Computed values

Calculations on orthorhombic IrSi [Pnma] (structure type MnP, lattice parameters b < a < c, [010] tensile test under uniaxial stress conditions) with r²SCAN (remark: past the first instability in r2SCAN) yield an interatomic distance of the most elongated Ir-Si neighbor pair at 17.5% strain in tension of 2.676 Å, an interatomic distance of the most elongated Ir-Si neighbor pair at 20% strain in tension of 2.702 Å, an interatomic distance of the most elongated Ir-Si neighbor pair at 22.5% strain in tension of 2.730 Å, an interatomic distance of the most elongated Ir-Si neighbor pair at 25% strain in tension of 2.761 Å, an interatomic distance of the most elongated Ir-Si neighbor pair at 26.1% strain in tension of 2.778 Å and an interatomic distance of the most elongated Ir-Si neighbor pair at 27.5% strain in tension of 2.801 Å.